DFT results

RPBE gives SiO2 [P3121] (α-quartz structure, in tension along [0001], other stresses relaxed) a true tensile stress at 41.1% strain of 65.8 GPa, a true tensile stress at 42.5% strain of 64.1 GPa, a true tensile stress at 43.8% strain of 60.1 GPa, a true tensile stress at 45% strain of 56.3 GPa and a true tensile stress at 46.2% strain of 52.5 GPa.

HSE06 on r²SCAN geometries predicts that an O atom (neighbours Ga at 1.94 Å (which has 4 O), Zn at 1.94 Å (4 O), Zn at 2.03 Å (4 O); 2.32 Å from the defect) at interstitial H (charge 0; as H on metal; nearest metals Zn at 1.8 Å, Zn at 1.8 Å, Ga at 2.5 Å, Zn at 2.9 Å and Zn at 3.0 Å) in a-InGaZnO (In:Ga:Zn = 1:1:2) (remark: a learned potential made the glass; the structure isn't a minimum in HSE06; this form is never the stable one in HSE06) has a ¹⁷O isotropic hyperfine coupling constant of -31.1 MHz, a ¹⁷O hyperfine coupling A_xx (smallest-magnitude principal value) of -1.9 MHz, an intermediate-magnitude principal component of the oxygen-17 hyperfine interaction of -2.3 MHz and a largest-magnitude ¹⁷O A-tensor principal component of -89.1 MHz.

PBEsol on HSE06 geometries gives a H interstitial defect next to C on the Al site (H_i–C_Al) in α-Al2O3 [R-3c, no. 167] (charge +1, spin 1/2, about C1 symmetry, nucleus: O with 4 Al at 1.84 to 1.97 Å, 2.55 Å from the atom with the most spin) (remark: this charge is never the stable one) an isotropic ¹⁷O hyperfine constant A_iso of -8.13 MHz, an axial component of the ¹⁷O hyperfine tensor, (A∥ − A_iso)/2 of -3.25 MHz, a ¹⁷O nuclear quadrupole coupling e²Qq/h of 2.35 MHz and a Voronoi spin population of the atom of 0.022 electrons.

PBEsol on rescaled r²SCAN geometries gives a self-supporting film (orientation (110), thickness 0.7 nm) of Ta [Im-3m, no. 229] (thickness of 3 atomic planes) a N(E_F) of 1.24 states/(eV atom).

r²SCAN+rVV10 predicts that a single Ru adatom on the Ru_0.75Pd_0.25 surface alloy on Ru(0001) (alloyed in the top layer only) (remark: the added element's arrangement is assumed) has a closest Ru separation at the diffusion saddle point (lowest-barrier hop) of 2.33 Å, a transition-state height above the clean surface's topmost atom, for the lowest-barrier hop of 1.85 Å, an atoms-in-molecules (AIM) charge at the saddle point of the minimum-barrier hop of 0.16 e and an absolute Hirshfeld spin moment of the adatom at the saddle point of the easiest hop of 2.49 μB.

RPBE ΔSCF on r²SCAN+rVV10 geometries predicts that an O atom (bonded to C, and to 2 Mo of the surface; one of 2 alike) of intact adsorbed CO2 on adsorbate-free Mo (110) facet (adsorbate coverage of 0.89 per nm²) (remark: not checked against measurements; at best metastable, as a reacted form is lower) has an O 1s binding energy plus the adsorbate-free surface's work function minus the 1s binding energy of O bonded to C in gaseous CO2 of -5.76 eV.

ωB97M-V/C-PCM//B3LYP-D4 predicts that the reaction of Si(OH)2(NH2)2 with H2O in water to give NH3 and Si(OH)3(NH2) (1 M undissociated species in pure water, implicit solvent only) (remark: checked against only a few measurements) has a free energy of reaction ΔG_r (T = 25 °C) of -53.0 kJ mol⁻¹.

DFT (r2SCAN) gives an O atom (bonded to 3 Ga; 2.77 Å from the defect) at an O vacancy (charge +2; the missing O was bonded to 1 In and 2 Ga; nearest metals Ga at 2.1 Å, In at 2.2 Å, Ga at 2.4 Å, Zn at 3.0 Å and Ga at 3.0 Å) in InGaZnO4 quenched into the amorphous state at 270 K ps⁻¹ (remark: such values missed their lab check; a learned potential made the glass; includes a lasting rearrangement of the glass) a ¹⁷O quadrupolar coupling constant C_Q of 6.65 MHz and an electric-field-gradient (EFG) asymmetry η of 0.32.